Calculated properties

DFT (PBEsol) gives CaLa2Zn in Immm, orthorhombic a density of states within about 0.2 eV of the Fermi energy of 0.973 states/eV per atom, a ⟨vF⟩ of 3.073 10⁵ m/s, a modulus of rigidity (Hill average) of 18.89 GPa, a Young's modulus E in the Hill approximation of 47.57 GPa, a Poisson's ratio (Hill) of 0.259 and a longitudinal sound velocity vl (polycrystalline) of 3.298 km/s.
DFT (PBEsol) gives the (110) MgSc3Fe2 surface in P4/mmm, tetragonal (4.4 Å film) a density of states within about 0.2 eV of the Fermi energy of 1.344 states/eV per atom.
HSEsol predicts that Ta4Mo in I4/mmm, tetragonal has a density of states within about 0.2 eV of the Fermi energy of 0.938 states/eV per atom.
BEEF-vdW gives the (111) MnIr3 surface in Pm-3m, cubic (6.5 Å film) a density of states within about 0.2 eV of the Fermi energy of 1.364 states/eV per atom, a spin polarization ratio near the Fermi energy of 15.85 % and a maximum local spin moment of 3.561 μ_B.
HISS gives the (010) Ag2Al surface in Cm, monoclinic (5.8 Å film) (remark: doubtful) a density of states within about 0.2 eV of the Fermi energy of 0.211 states/eV per atom.
vdW-DF-C09 predicts that the (110) TaNiAl2 surface in P4/mmm, tetragonal (4.0 Å film) has a density of states within about 0.2 eV of the Fermi energy of 0.512 states/eV per atom.
HSE06 hybrid DFT gives a (010) film of CaMg5Sn6 (about 14 Å thick ({110} on the underlying tetragonal axes), with Li for the outermost Mg) (remark: doubtful) a density of states within about 0.2 eV of the Fermi energy of 0.265 states/eV per atom.
HSE06 hybrid DFT predicts that the (10-10) surface of Mn3Sn in P63/mmc (13.9 Å film) has a density of states within about 0.2 eV of the Fermi energy of 0.468 states/eV per atom, a spin polarization ratio near the Fermi energy of -37.18 % and a maximum local spin moment of 3.852 μ_B.
HSE06 hybrid DFT gives the (110) V2WRh surface in P4/mmm, tetragonal (8.6 Å film) a density of states within about 0.2 eV of the Fermi energy of 0.632 states/eV per atom.
DFT (PBEsol) gives the (110) SrCa2Al surface in P4mm, tetragonal (8.2 Å film) a density of states within about 0.2 eV of the Fermi energy of 0.956 states/eV per atom.
r2SCAN meta-GGA gives ordered HfAs0.5P0.5 in P6_3/mmc, hexagonal a density of states within about 0.2 eV of the Fermi energy of 0.226 states/eV per atom.
r2SCAN+SOC predicts that the (010) Sn5BiSe6 surface in C2/m, monoclinic (12.4 Å film) has a density of states within about 0.2 eV of the Fermi energy of 0.274 states/eV per atom.